crystal; space group; system; method; remark; V/N [Å^3/atom]
FrPtF6; R-3m; -; r2SCAN-L; -; 18.3
MnFeInGa; Pmmm, #47; biaxially strained by -2% in the (010) plane; SevenNet-l3i5 (machine-learned potential); doubtful: it relaxed to a cell whose proportions differ from the given one's by over 8%; 14.9